DFT results

At the DFT-PBEsol level, ordered MgS₀.₂Se₀.₈ [R3m, rhombohedral] shows a crystal density of 3.070 g cm⁻³, an average nearest-neighbor distance of 2.529 Å, a lattice parameter a of 4.155 Å, a c of 50.95 Å and an average Mg-site bond length (4 nearest neighbors) of 2.546 Å.